ZrTaVSi$_6$ [P2] by RPBE (remark: doubtful: it includes the strain energy of another functional's geometry) → ΔE$_f$ -0.43 eV/atom